Calculated properties

antifluorite magnesium methanide(111) surface, 9.4 Å slab by GW (G0W0@r²SCAN) => computed band gap 1.54 eV
CaGa2Al [Pnma] by HISS => density of states within about 0.4 eV of the Fermi level 0.212 states/eV per atom
Pd₇Cu₅(100) surface [C2/m, #12], 10.8 Å slab by HSE06 (remark: doubtful: it includes the strain energy of another functional's geometry) => surface energy 1.59 J/m2
Fe3PdNi6 [P21/m], (100) surface, 12.6 Å film by r²SCAN => density of states within about 0.2 eV of the Fermi level 0.770 states/eV per atom, spin polarisation near the Fermi level -60.91 %, largest spin moment on one atom 3.236 μB
Ta4N5 [I4/m], Se substituting for N (5-fold site), 1 in 20 by r²SCAN+SOC => density of states within about 0.4 eV of the Fermi level 0.190 states/eV per atom
ordered NiSe₀.₅S₁.₅, neutral V_Ni (next to 6 S) in a sheet, 36-atom simulation cell, with respect to the elemental phases by LDA (remark: doubtful: it includes the strain energy of another functional's geometry) => defect formation energy 2.67 eV
L12 MnPd3 [Pm-3m], (111) surface, 11.1 Å film by LDA => spin polarisation near the Fermi level -6.51 %, largest spin moment on one atom 3.926 μB
In₃P₂Sb [Cm, #8], Zn_In (site 6 of 6), 1 out of 18 by HSE06 (remark: doubtful) => substitution energy 0.36 eV
La₂FeCoO₆(11-20) surface [R-3, #148], 5.4 Å slab by PBEsol+SOC (remark: doubtful: it includes the strain energy of another functional's geometry) => surface energy 1.08 J/m2
InGa₅Al₂N₈ [P-4m2, #115], neutral V_N (next to 1 Al, 2 Ga and 1 In), 32-atom simulation cell, with respect to the elemental phases by optB88-vdW (remark: doubtful: it includes the strain energy of another functional's geometry) => defect formation energy 3.48 eV
YFe₂GeP(100) surface [I4mm, #107], 3.9 Å slab by PBEsol => work function 4.16 eV
Rb2PdI6 [Fm-3m], (111) surface, 12.8 Å film by LAK => ionization energy 5.74 eV
Au₃Ag₂In₃ [C2/m, #12], Pb_In (next to 4 Ag and 6 Au), 1 out of 9 by HSE06 => density of states within about 0.4 eV of the Fermi level 0.261 states/eV per atom
Ru₂CoNi₂Al₃ [R3m, #160], neutral Ru_Al (site 2 of 3), 32-atom simulation cell, with respect to the elemental phases by N12 (remark: doubtful: it includes the strain energy of another functional's geometry) => defect formation energy 2.85 eV
HfTiMo2N4 [C2/m] by r²SCAN => volume 10.4 Å³/atom
Co5Pd3 [P3m1] by LDA (remark: doubtful: it includes the strain energy of another functional's geometry) => energy of formation 0.11 eV/atom